orthorhombic V₅Au intermetallic (Cmmm, no. 65) by SevenNet-l3i5 (machine-learned potential) -> minimum optical phonon frequency ω_min at the Γ point (imaginary modes negative) 41.90 1/cm
monoclinic Cd₄MgBeSe₅Te (Cm, no. 8) by r²SCAN -> minimum optical phonon frequency ω_min at the Γ point (imaginary modes negative) 33.17 1/cm
Ag2TeI4 (I4/m) by r²SCAN -> minimum optical phonon frequency ω_min at the Γ point (imaginary modes negative) 32.63 1/cm
tetragonal HfAg₅ intermetallic (P4/mmm, no. 123), under biaxial strain of +2% in the (001) plane by MACE-MPA-0 (machine-learned potential) -> minimum optical phonon frequency ω_min at the Γ point (imaginary modes negative) 57.81 1/cm
orthorhombic Ti₂VSi₃ (titanium vanadium silicide) (Amm2, no. 38) by r²SCAN -> minimum optical phonon frequency ω_min at the Γ point (imaginary modes negative) 157.7 1/cm
orthorhombic Ti₃WN₂ (titanium tungsten nitride) (Imm2, no. 44) by GGA-PBEsol -> minimum optical phonon frequency ω_min at the Γ point (imaginary modes negative) 153.7 1/cm, e-ph coupling constant 0.556, electronic mean free path ℓ at 300 K 2.601 nm
tetragonal Sr₃STe₂ (I4/mmm, no. 139) by GGA-PBEsol -> minimum optical phonon frequency ω_min at the Γ point (imaginary modes negative) 43.19 1/cm
tetragonal TiTaSi (titanium tantalum silicide) (P4/nmm, no. 129) by r²SCAN -> minimum optical phonon frequency ω_min at the Γ point (imaginary modes negative) 136.8 1/cm